Calculated properties

* orthorhombic La2TaNbN5 in Cmc2_1: r²SCAN D(EF) 0.31 per eV per atom
* tetragonal Ti4ZnIn3 in P4/mmm: r²SCAN D(EF) 0.48 per eV per atom
* monoclinic Cs2PaNpSe4 in P2/m: r2SCAN+rVV10 D(EF) 0.34 per eV per atom
* tetragonal ordered Ta1.5Nb0.5W in P4/mmm: r²SCAN D(EF) 0.95 per eV per atom
* triclinic BaPt6Si4 in P1: r²SCAN D(EF) 0.33 per eV per atom
* MgAg2Zn2 in P4/mbm: r²SCAN D(EF) 0.19 per eV per atom
* orthorhombic Pt2ZrSi in Cmcm: r²SCAN D(EF) 0.37 per eV per atom
* tetragonal Mn2Pd9Sb in P4/mmm: r²SCAN D(EF) 0.64 per eV per atom
* monoclinic RbPa3S6 in P2_1/m: r2SCAN+rVV10 D(EF) 0.57 per eV per atom
* tetragonal Sr2Pt4AuSi3 in P-4m2: r²SCAN D(EF) 0.45 per eV per atom
* WFeAl in I4mm: r²SCAN D(EF) 0.43 per eV per atom
* tetragonal Pd2Zn2In in P4/mbm: r²SCAN D(EF) 0.33 per eV per atom
* Sr2PdAuAl4 in Amm2: r²SCAN D(EF) 0.42 per eV per atom
* D022 Mn3Ge: r²SCAN D(EF) 0.48 per eV per atom
* monoclinic La3Cu4Ga2 in C2/m: r²SCAN D(EF) 0.73 per eV per atom
* cubic ZnGa3 in Pm-3m: r²SCAN D(EF) 0.30 per eV per atom
* orthorhombic YNi6Zn6 in Immm: r²SCAN D(EF) 0.48 per eV per atom
* cubic MgTi3N in Pm-3m: r²SCAN D(EF) 0.59 per eV per atom
* hexagonal CaYPd4Al2 in P-6m2: r²SCAN D(EF) 0.49 per eV per atom
* Sc6Ga2CO in P4/mmm: r²SCAN D(EF) 0.52 per eV per atom
* CuCo2S4 in Fd-3m: r²SCAN D(EF) 0.58 per eV per atom
* tetragonal SrIrPdGa2 in I-4m2: r²SCAN D(EF) 0.42 per eV per atom
* cubic NaInGe in F-43m: r²SCAN D(EF) 0.011 per eV per atom
* tetragonal La3YAl4 in P4/mmm: r²SCAN D(EF) 0.29 per eV per atom